Calculated properties

orthorhombic Pr3Au5In(102) surface (space group Amm2), slab: large by learned potential, on a structure that it relaxed and DFT didn't → adsorption energy of O by a learned potential, on a structure that it relaxed and DFT didn't -2.13 eV
V4GaSnC2 (space group P-6m2), (0001) surface, slab: large by learned potential, on a structure that it relaxed and DFT didn't → adsorption energy of O by a learned potential, on a structure that it relaxed and DFT didn't -0.816 eV
α-Co2Si(210) surface, slab: large by learned potential, on a structure that it relaxed and DFT didn't → adsorption energy of O by a learned potential, on a structure that it relaxed and DFT didn't -0.557 eV